C12H14O2 (#2) | r²SCAN+rVV10 | volume per atom 8.0 Å³/atom
Pt2 Sn1 Y6 (#71) | r2SCAN | volume per atom 27.0 Å³/atom
Hf1 Nb2 Ti2 (#11) | r2SCAN | volume per atom 18.6 Å³/atom
O6 P4 S1 (#14) | r²SCAN+rVV10 | volume per atom 15.9 Å³/atom